Simulation summary

formula & space group & system & method & remark & reorganization energy in charge state -1, from the optimized geometry of charge state -2 [eV] \\
\hline
quartz (SiO2) & P3221, trigonal & N substituting for O neighboring Li in an interstitial position, spin state with total moment 1 μB for defect charge -1 and 0 μB for defect charge -2, metastable form of the defect at charge -2 & DFT-r2SCAN & one charge is never the lowest (negative U); the pair isn't bound at some charges; such values missed their lab check & 2.22 \\